Simulation summary

Within r²SCAN+rVV10, Co5RhTe12 (C2/m) is found to have a Fermi-level DOS projected onto Co 3d orbitals (per eV per Co atom) of 0.56, a Fermi-level DOS projected onto Rh 4d orbitals (per eV per Rh atom) of 0.26, a Fermi-level DOS projected onto Te 5s orbitals (per eV per Te atom) of 0.010 and a Fermi-level DOS projected onto Te 5p orbitals (per eV per Te atom) of 0.38.
Within r²SCAN, MgPdTi6S12 (C2/m) is found to have a Fermi-level DOS projected onto Pd 4d orbitals (per eV per Pd atom) of 0.44, a Fermi-level DOS projected onto Ti 3d orbitals (per eV per Ti atom) of 1.16 and a Fermi-level DOS projected onto S 3p orbitals (per eV per S atom) of 0.12.
Within r²SCAN, Nb12IrSn3 (Pmmm) is found to have a Fermi-level DOS projected onto Nb 4d orbitals (per eV per Nb atom) of 0.93, a Fermi-level DOS projected onto Ir 5d orbitals (per eV per Ir atom) of 0.41, a Fermi-level DOS projected onto Sn 5s orbitals (per eV per Sn atom) of 0.019 and a Fermi-level DOS projected onto Sn 5p orbitals (per eV per Sn atom) of 0.17.
Mg3Ga13 (Amm2) was studied in r²SCAN, where its Fermi-level DOS projected onto Ga 4s orbitals (per eV per Ga atom) equals 0.12 and its Fermi-level DOS projected onto Ga 4p orbitals (per eV per Ga atom) equals 0.30.
Within r²SCAN, Ca4AgAuN (Cmcm) is found to have a Fermi-level DOS projected onto Ca 3d orbitals (per eV per Ca atom) of 0.26, a Fermi-level DOS projected onto Ag 4d orbitals (per eV per Ag atom) of 0.010, a Fermi-level DOS projected onto Au 5d orbitals (per eV per Au atom) of 0.016 and a Fermi-level DOS projected onto N 2p orbitals (per eV per N atom) of 0.11.
Ti5Ru6Al (Immm) was studied in r²SCAN, where its Fermi-level DOS projected onto Ti 3d orbitals (per eV per Ti atom) equals 0.20, its Fermi-level DOS projected onto Ru 4d orbitals (per eV per Ru atom) equals 0.11 and its Fermi-level DOS projected onto Al 3p orbitals (per eV per Al atom) equals 0.23.
Ti3Zn (Pm-3m) was studied in r²SCAN, where its Fermi-level DOS projected onto Ti 3d orbitals (per eV per Ti atom) equals 1.06 and its Fermi-level DOS projected onto Zn 3d orbitals (per eV per Zn atom) equals 0.020.
Y2Au3In5 (Cmc21) was studied in r²SCAN, where its Fermi-level DOS projected onto Y 4d orbitals (per eV per Y atom) equals 0.53, its Fermi-level DOS projected onto Au 5d orbitals (per eV per Au atom) equals 0.051, its Fermi-level DOS projected onto In 5s orbitals (per eV per In atom) equals 0.043 and its Fermi-level DOS projected onto In 5p orbitals (per eV per In atom) equals 0.23.
CaY2Au4In (R-3m) was studied in r²SCAN, where its Fermi-level DOS projected onto Ca 3d orbitals (per eV per Ca atom) equals 0.27, its Fermi-level DOS projected onto Y 4d orbitals (per eV per Y atom) equals 0.77, its Fermi-level DOS projected onto Au 5d orbitals (per eV per Au atom) equals 0.068, its Fermi-level DOS projected onto In 5s orbitals (per eV per In atom) equals 0.028 and its Fermi-level DOS projected onto In 5p orbitals (per eV per In atom) equals 0.54.
Within r²SCAN, Sc5As4S (I4/m) is found to have a Fermi-level DOS projected onto Sc 3d orbitals (per eV per Sc atom) of 0.34, a Fermi-level DOS projected onto As 4s orbitals (per eV per As atom) of 0.001, a Fermi-level DOS projected onto As 4p orbitals (per eV per As atom) of 0.057 and a Fermi-level DOS projected onto S 3p orbitals (per eV per S atom) of 0.033.
In4Ga5 (I4/mmm) was studied in r²SCAN, where its Fermi-level DOS projected onto In 5s orbitals (per eV per In atom) equals 0.12, its Fermi-level DOS projected onto In 5p orbitals (per eV per In atom) equals 0.21, its Fermi-level DOS projected onto Ga 4s orbitals (per eV per Ga atom) equals 0.092 and its Fermi-level DOS projected onto Ga 4p orbitals (per eV per Ga atom) equals 0.26.
Within r²SCAN, Cr2Pd2C (R-3m) is found to have a Fermi-level DOS projected onto Cr 3d orbitals (per eV per Cr atom) of 1.07, a Fermi-level DOS projected onto Pd 4d orbitals (per eV per Pd atom) of 0.51 and a Fermi-level DOS projected onto C 2p orbitals (per eV per C atom) of 0.098.
Within r²SCAN, NiRuTe4 (P21/c) is found to have a Fermi-level DOS projected onto Ni 3d orbitals (per eV per Ni atom) of 0.070, a Fermi-level DOS projected onto Ru 4d orbitals (per eV per Ru atom) of 0.15, a Fermi-level DOS projected onto Te 5s orbitals (per eV per Te atom) of 0.003 and a Fermi-level DOS projected onto Te 5p orbitals (per eV per Te atom) of 0.069.
Ti6GeTe2 (P-62m) was studied in r²SCAN, where its Fermi-level DOS projected onto Ti 3d orbitals (per eV per Ti atom) equals 0.97, its Fermi-level DOS projected onto Ge 4s orbitals (per eV per Ge atom) equals 0.002, its Fermi-level DOS projected onto Ge 4p orbitals (per eV per Ge atom) equals 0.056, its Fermi-level DOS projected onto Te 5s orbitals (per eV per Te atom) equals 0.004 and its Fermi-level DOS projected onto Te 5p orbitals (per eV per Te atom) equals 0.049.
PdPtGe2 (Pmn21) was studied in r²SCAN, where its Fermi-level DOS projected onto Pd 4d orbitals (per eV per Pd atom) equals 0.19, its Fermi-level DOS projected onto Pt 5d orbitals (per eV per Pt atom) equals 0.20, its Fermi-level DOS projected onto Ge 4s orbitals (per eV per Ge atom) equals 0.081 and its Fermi-level DOS projected onto Ge 4p orbitals (per eV per Ge atom) equals 0.21.
Within r²SCAN, HfZr3CN3 (Pm-3m) is found to have a Fermi-level DOS projected onto Hf 5d orbitals (per eV per Hf atom) of 0.47, a Fermi-level DOS projected onto Zr 4d orbitals (per eV per Zr atom) of 0.43, a Fermi-level DOS projected onto C 2p orbitals (per eV per C atom) of 0.15 and a Fermi-level DOS projected onto N 2p orbitals (per eV per N atom) of 0.095.